First-principles data

Formula, Space group, System, Functional, Remark, Highest phonon wavenumber at q = 0 (without LO–TO splitting) [cm^-1]
Ba2RuRhGe2, "P-4m2, #115", -1% uniaxial strain along [100], PBEsol, without LO-TO splitting, 262
Mg2Cu3P, "R-3m, #166", on the lattice of Mg2Cu3As, r2SCAN, without LO-TO splitting, 274
CoRh2Pt, I-4m2, -, SevenNet-l3i5 (machine-learned potential), without LO-TO splitting, 170
PoO2, "Fm-3m, #225", "+3% biaxial strain in the (001) plane, other dimensions held", HSE06, without LO-TO splitting, 461